Simulation summary

Formula	Space group	System	Theory	Remark	Result	lab value
tetragonal Ni<sub>2</sub>Mg<sub>3</sub>	#136	-	r2SCAN	-	crystallographic density D<sub>x</sub> 4.01 g/cm^3; energy relative to competing phases 76 meV atom⁻¹; cohesion energy 2.94 eV per atom; D(E<sub>F</sub>) 0.61 per eV per atom	-
rhombohedral CaRb<sub>2</sub>SbO<sub>3</sub>F<sub>3</sub>	#160	-	r2SCAN	-	crystallographic density D<sub>x</sub> 4.56 g/cm^3; energy relative to competing phases 113 meV atom⁻¹; cohesion energy 4.35 eV per atom	-
monoclinic Cd<sub>2</sub>MgCa<sub>7</sub>O<sub>10</sub>	#8	-	r2SCAN	-	formation energy per atom -2.78 eV per atom	-
tetragonal Ga<sub>6</sub>PtK	#123	-	PBEsol	-	crystallographic density D<sub>x</sub> 6.94 g/cm^3; D(E<sub>F</sub>) 0.30 per eV per atom	-
Na15Mg4Al7Sn4O30	P1	-	HSE06	-	computed E<sub>g</sub>^dir 1.42 eV; computed E<sub>g</sub>^SOC 1.33 eV	-
triclinic Ti<sub>5</sub>Cu<sub>2</sub>O<sub>11</sub>	#2	-	r²SCAN+U	-	bulk modulus K 99 GPa	-
Mg3BN3	P63/mmc	-	r²SCAN+rVV10	-	rigidity modulus 40 GPa; Young's modulus of elasticity 108 GPa	-
tetragonal ZnMgO<sub>2</sub>	#141	-	G₀W₀@r²SCAN	-	computed difference between the direct and fundamental G0W0 band gaps without excitonic effects 1.17 eV	-
hexagonal Al<sub>2</sub>IrNb<sub>3</sub>	#191	(11-20) face	r2SCAN	-	γ<sub>surf</sub> 2.36 J m-2	-
trigonal PdBe<sub>11</sub>Se<sub>12</sub>	#150	(0001) face	r2SCAN	perhaps lowered by a distortion	γ<sub>surf</sub> 0.02 J m-2	-
LaAlI6	P-1	-	r2SCAN	-	rigidity modulus 2 GPa; Young's modulus of elasticity 6 GPa	-
VW4	I4/mmm	(107) surface	r2SCAN	-	γ<sub>surf</sub> 3.73 J m-2	-
trigonal RuTiBiO<sub>6</sub>	#149	(0001) face	r2SCAN	-	γ<sub>surf</sub> 0.57 J m-2	-
CaBiO2Cl	P21/m	(100) surface	r²SCAN+rVV10	-	γ<sub>surf</sub> 0.45 J m-2	-
orthorhombic GaNaSe<sub>2</sub>	#43	-	r²SCAN+rVV10	-	crystallographic density D<sub>x</sub> 4.17 g/cm^3; cohesion energy 3.39 eV per atom	-
tetragonal Au<sub>4</sub>KCs<sub>4</sub>Br	#123	-	r²SCAN+rVV10	-	bulk modulus K 18 GPa	-
tetragonal SnMg<sub>7</sub>ScCa	#123	-	r2SCAN	-	formation energy per atom -0.12 eV per atom	-
Nb	-	(001) face	r2SCAN	-	work function φ 3.53 eV	work function = 4.02 eV (bcc, single crystal, (001) face)
trigonal ZnIr<sub>2</sub>Sr<sub>2</sub>	#164	-	r²SCAN+rVV10	-	volume per atom 30.0 Å^3/atom	-
tetragonal PrRbSe<sub>4</sub>	#125	-	r²SCAN+rVV10	-	crystallographic density D<sub>x</sub> 5.12 g/cm^3; energy relative to competing phases -10 meV atom⁻¹	-
NbWRe2	Fm-3m	-	r2SCAN	-	crystallographic density D<sub>x</sub> 17.11 g/cm^3; cohesion energy 7.53 eV per atom; D(E<sub>F</sub>) 0.608 per eV per atom	-
CuNd2CsSe3S	Cmcm	-	HSE06	4f moments left out	magnetization M 0.00 Bohr magnetons per atom	-
tetragonal Ni<sub>15</sub>O<sub>16</sub>	#139	-	r²SCAN+U	-	rigidity modulus 97 GPa; Young's modulus of elasticity 251 GPa	-
orthorhombic WNb<sub>3</sub>Ta<sub>4</sub>Si<sub>16</sub>	#16	(011) face	r2SCAN	-	γ<sub>surf</sub> 2.06 J m-2	-
monoclinic MoTeO<sub>6</sub>	#15	(13-1) face	r²SCAN+U	with the H2O split	energy of adsorption of H<sub>2</sub>O at a metal or metalloid ion site -1.51 eV; adsorption energy difference (H<sub>2</sub>O minus NH<sub>3</sub>) at a metal or metalloid cation site 0.12 eV	-
cubic Ir<sub>2</sub>Os<sub>2</sub>Ti<sub>3</sub>Si	#224	-	r2SCAN	-	formation energy per atom -0.70 eV per atom	-
hexagonal MoTlS<sub>2</sub>	#194	face: (0 0 1)	r²SCAN+rVV10, with faces that a learned potential relaxed and DFT didn't	-	energy of formation of a 5 nm nanocrystal based on surface slabs optimised with an ML potential instead of DFT -0.576 eV per atom	-
monoclinic InH<sub>2</sub>F<sub>5</sub>	#11	-	HSE06+D3	-	volume per atom 12.9 Å^3/atom	-
BaSr2La2YTe6	P-4m2	-	r²SCAN+rVV10	-	frequency of the lowest Γ-point optical mode 25 cm^-1; highest Γ-point phonon frequency without LO–TO splitting 161 cm^-1	-
monoclinic ZrMgY<sub>2</sub>O<sub>6</sub>	#14	-	r²SCANh	-	computed E<sub>g</sub>^dir 6.20 eV; crystallographic density D<sub>x</sub> 5.33 g/cm^3; energy relative to competing phases 53 meV atom⁻¹	-
Li3Y4AgSe2S6	R-3m	-	r2SCAN	-	formation energy per atom -1.93 eV per atom	-
hexagonal Hf<sub>2</sub>Te	#194	-	r2SCAN	-	formation energy per atom -0.50 eV per atom	-